## Rb<sub>3</sub>K<sub>3</sub>Se<sub>4</sub>Cl<sub>2</sub> in P-62m, hexagonal
HSEsol results
net spin moment: 0.0 μB per atom

## AuVF<sub>7</sub> in Pm, monoclinic
r2SCAN+U results
formation enthalpy: -2.1 eV/atom